Calculations on C at an interstitial site (C_i) in monoclinic hafnium oxide [P21/c] (in its lowest form at each charge) with DFT-HSE06 (remark: an unsure charge correction; not checked against measurements) yield a pressure coefficient of the energy separation from the VBM up to the (+4/+2) level of 7 meV/GPa and a pressure coefficient of EC − ε(+4/+2) of -7 meV/GPa.
With DFT-HSE06, we obtain for the complex formed by O incorporated on the P sublattice and a P antisite on the In site (O_P–P_In) in cubic indium phosphide [F-43m] (in its lowest form at each charge) (remark: an unsure charge correction) a pressure coefficient of the energy separation from the VBM up to the (+3/+1) level of -95 meV/GPa and a pressure coefficient of EC − ε(+3/+1) of 184 meV/GPa.
With DD-r2SCAN, we obtain for an aluminum–oxygen divacancy (V_Al–V_O) in rhombohedral lanthanum aluminate (in its lowest form at each charge) (remark: rough, as the host's stress is far from linear; not checked against measurements) a pressure coefficient of the energy separation from the VBM up to the (-1/-2) level of 7 meV/GPa and a pressure coefficient of EC − ε(-1/-2) of -16 meV/GPa.